{"compound": "SiO2 with the GME topology at 250 K and 1 bar", "system": "CF4 only", "method": "PBE-D4", "heat of adsorption [kJ/mol]": 25.1, "diffusion barrier height [RT]": 2.24}